Calculated properties

Bi2S3Sb2Te3 in R-3m, rhombohedral by rVV10 -> minimum optical phonon frequency ω_min at the Γ point (imaginary modes negative) 17.96 1/cm
Mn4RuTa in F-43m, cubic, +2% biaxial strain in the (111) plane, other dimensions held by HSE06 (remark: doubtful: the cell isn't fully relaxed) -> minimum optical phonon frequency ω_min at the Γ point (imaginary modes negative) 143.2 1/cm
CaS3Sn in R-3c, rhombohedral by SevenNet-0 (machine-learned potential) -> minimum optical phonon frequency ω_min at the Γ point (imaginary modes negative) -128.8 1/cm
C3CrTiW in P3m1, trigonal by r²SCAN -> minimum optical phonon frequency ω_min at the Γ point (imaginary modes negative) 82.03 1/cm